Calculated properties

| formula | symmetry | method | remark | result |
|---|---|---|---|---|
| MnNi2Co3 | C2/m | MACE-MPA-0 (machine-learned potential) | - | E_form 0.03 eV atom⁻¹ |
| Ba6MoWO12 | R-3 | r2SCAN | doubtful | hole conductivity effective mass (directional harmonic mean) 4.037 m0 |
| CsKCa2P2 | P4mm | r2SCAN | - | photon energy at which the absorption coefficient reaches 10 μm⁻¹ 2.615 eV; reflectance at 589 nm 22.44 %; index of refraction n for 589 nm light 2.800; extinction coefficient k at 589 nm 0.003; index of refraction n for 193 nm light 0.815; extinction coefficient k at 193 nm 1.034 |
| Sn4SeS3 | Pm | HSE06 | doubtful: it includes the strain energy of another functional's geometry | ΔE relative to the Cm ordered structure (50% unlike pairs) 0.087 meV per atom |
| Mn6Zn7 | R-3m | MACE-MPA-0 (machine-learned potential) | not the ground state | E_form 0.14 eV atom⁻¹ |
| Ta3Ru | Pm-3n | PBEsol | - | V/N 16.7 Å³ per atom |
| MnH2 | I4/mmm | LDA | not the ground state | DOS within ~0.4 eV of EF 0.852 states/eV per atom; max. atomic spin moment ms 0.000 Bohr magnetons |
| Ta4VFe5 | P4/mmm | optB86b-vdW | doubtful: it includes the strain energy of another functional's geometry | E_form -0.16 eV atom⁻¹ |